When a Ga atom (bonded to 4 O; 3.42 Å from the defect) at an O vacancy holding one H (charge +1; as H on metal; the missing O was bonded to 2 In and 1 Zn; nearest metals In at 2.1 Å, In at 2.1 Å, Zn at 2.3 Å, Ga at 2.9 Å and Zn at 3.1 Å) in amorphous InGaZnO4 is calculated with HSE06 on r2SCAN geometries (remark: such values missed their lab check; a learned potential made the glass; the structure isn't a minimum in HSE06), the quadrupole coupling C_Q of ⁷¹Ga is -20.5 MHz.